DFT results

formula & symmetry & case & theory & remark & result \\
\hline
alpha-O & - & under 3 GPa & MN15-L & - & maximum site-projected spin moment 0.838 μB \\
CdSiN$_{2}$ & I-4m2 & cell parameters taken from CdCN$_{2}$ & LDA & - & N(E) within ~0.2 eV of E$_{F}$ 0.087 states/eV per atom \\
Y2SnS & R-3m & - & PET-OMAD-S (machine-learned potential) & - & G$_{VRH}$ 27.84 GPa; Hill-averaged Young's modulus 74.39 GPa; elastic stiffness coefficient c$_{11}$ 104.0 GPa; elastic stiffness coefficient c$_{12}$ 44.80 GPa; elastic stiffness coefficient c$_{13}$ 69.61 GPa; elastic stiffness coefficient c$_{33}$ 120.0 GPa \\
Mg$_{2}$CdZn$_{3}$Se$_{6}$ & P3m1 & - & PBEsol & without LO-TO splitting & highest-frequency Γ mode without LO–TO splitting 326 1/cm \\
BaPdAgZn & R3m & - & WC & - & N(E) within ~0.2 eV of E$_{F}$ 0.428 states/eV per atom; Fermi-surface average of v$_{F}$ 5.727 10⁵ m/s \\
BaCuInSn & R3m & - & PBEsol & without LO-TO splitting & highest-frequency Γ mode without LO–TO splitting 167 1/cm \\
Ga$_{3}$AsN$_{2}$ & I-4m2 & - & HSE06 & - & N(E) within ~0.2 eV of E$_{F}$ 0.051 states/eV per atom \\
Mo2SSe2Te & R3m & - & r²SCAN+D3(BJ) & without LO-TO splitting & highest-frequency Γ mode without LO–TO splitting 431 1/cm \\
Ti$_{4}$GaSn & C2/m & - & PBEsol & without LO-TO splitting & highest-frequency Γ mode without LO–TO splitting 293 1/cm \\
AgCu$_{7}$ & Fm-3m & - & PBEsol & - & N(E) within ~0.2 eV of E$_{F}$ 0.317 states/eV per atom; G$_{VRH}$ 59.75 GPa; Hill-averaged Young's modulus 159.3 GPa; elastic stiffness coefficient c$_{11}$ 201.2 GPa; elastic stiffness coefficient c$_{12}$ 137.9 GPa; elastic stiffness coefficient c$_{44}$ 91.33 GPa \\
AlB$_{6}$N$_{4}$P$_{3}$ & R3m & -1.5% (0001) biaxial strain & PBEsol & - & N(E) within ~0.4 eV of E$_{F}$ 0.068 states/eV per atom; E$_{strained}$ − E$_{unstrained}$ 5.418 meV atom⁻¹; direction-averaged in-plane stress σ$_{ip}$ (positive for tension) -6.028 GPa \\
TiFeNiAl & F-43m & +4.5% biaxial strain in the (001) plane & HSEsol & doubtful & computed energy band gap 0.00 eV \\